First-principles data

With DFT-PBEsol, we obtain for the Mn3 Pt1(0001) surface (P63/mmc, no. 194) (4.0 Å film) (remark: doubtful) a surface energy γ of 2.83 J/m2.
Calculations on the Al3 Ir1 Rh2(0 0 1) surface (C2/m, no. 12) (6.3 Å film) with PET-OMat-S (machine-learned potential) yield a surface energy γ of 1.78 J/m2.
Calculations on the Fe1 Mn1 Ni2(1 1 0) surface (Pmmm, no. 47) (4.0 Å film) with MACE-MPA-0 (machine-learned potential) (remark: not the ground state) yield a surface energy γ of 1.72 J/m2.
Calculations on the Co1 Ni1 Pt1(1 0 0) surface (Imm2, no. 44) (5.3 Å film) with DFT-PBE yield a surface energy γ of 2.09 J/m2.
With DFT-r2SCAN, we obtain for the Na1 O2 Sb1(0 0 1) surface (C2/c, no. 15) (8.7 Å film) a surface energy γ of 0.46 J/m2.
With MACE-MPA-0 (machine-learned potential), we obtain for the O6 Sn1 Sr2 Ti1(1 0 0) surface (I4/m, no. 87) (11.3 Å film) a surface energy γ of 0.99 J/m2.
In experiments on Ti (P63/mmc), the mean surface energy is 1.7 J/m². With DFT-PBEsol, we obtain for the (110) surface of Ti (Fm-3m) (10.0 Å film) a surface energy γ of 2.07 J/m2.
With PW91, we obtain for the C1 Si3(1 0 0) surface (Pmn21, no. 31) (10.0 Å film) (remark: doubtful: it includes the strain energy of another functional's geometry) a surface energy γ of 1.14 J/m2.
When SrF2 (fluorite, Fm-3m) is measured, the surface energy is 0.42 J/m² (controlled cleavage). Calculations on the cubic SrF2(1 1 0) surface (16.3 Å film) with DFT (LDA) (remark: doubtful: it includes the strain energy of another functional's geometry) yield a surface energy γ of 0.71 J/m2.
With PBE+D3(BJ), we obtain for the (010) surface of GaAl3As3Sb (Cm) (4.1 Å film) (remark: doubtful: it includes the strain energy of another functional's geometry) a surface energy γ of 0.75 J/m2.
With DFT-r2SCAN, we obtain for the O4 P1 Sb1(0 1 0) surface (P21/m, no. 11) (10.9 Å film) (remark: doubtful: it includes the strain energy of another functional's geometry) a surface energy γ of 0.17 J/m2.
With DFT-PBEsol, we obtain for the Al1 Co1(10-10) surface (R-3m, no. 166) (4.6 Å film) a surface energy γ of 1.76 J/m2.
With WC, we obtain for the (110) surface of YHg (Pm-3m) (15.6 Å film) (remark: doubtful: it includes the strain energy of another functional's geometry) a surface energy γ of 1.29 J/m2.
With DFT-r2SCAN, we obtain for the (110) surface of CoNi4Al5 (P4/mmm) (6.0 Å film) (remark: doubtful: it includes the strain energy of another functional's geometry) a surface energy γ of 1.91 J/m2.
With PW91, we obtain for the (11-20) surface of Cd2HgS2Te (P3m1) (4.3 Å film) (remark: doubtful: it includes the strain energy of another functional's geometry) a surface energy γ of 0.15 J/m2.
With DFT-PBEsol, we obtain for the C3 Nb1 Ta2(1 0 0) surface (C2/m, no. 12) (6.7 Å film) a surface energy γ of 1.80 J/m2.
Calculations on the (11-20) surface of Cd2ZnTe3 (P3m1) (4.5 Å film) with DFT-PBEsol yield a surface energy γ of 0.24 J/m2.
Calculations on the ordered MgS0.5Se0.5(11-20) surface (P3m1, no. 156) (6.2 Å film) with PW91 (remark: doubtful: it includes the strain energy of another functional's geometry) yield a surface energy γ of 0.49 J/m2.
With SevenNet-0 (machine-learned potential), we obtain for the ordered CdSe0.2Te0.8(0 1 0) surface (R3m, no. 160) (6.9 Å film) a surface energy γ of 0.19 J/m2.
With DFT-PBEsol, we obtain for the Fe1 Mn1 V2(1 1 0) surface (P4/mmm, no. 123) (4.0 Å film) a surface energy γ of 2.93 J/m2.
Calculations on the (110) surface of fluorite-type LuH2 (Fm-3m) (7.1 Å film) with MACE-MPA-0 (machine-learned potential) yield a surface energy γ of 1.10 J/m2.
Calculations on the ordered Mg0.25Cd0.5Zn0.25Te(0 1 0) surface (Cm, no. 8) (9.2 Å film) with DFT-PBE yield a surface energy γ of 0.22 J/m2.
Calculations on the NiAs-type VP(10-10) surface (8.0 Å film) with PW91 (remark: doubtful: it includes the strain energy of another functional's geometry) yield a surface energy γ of 1.69 J/m2.
Calculations on the β-NiAl(1 1 0) surface (22.3 Å film) with EAM (force field) yield a surface energy γ of 1.89 J/m2.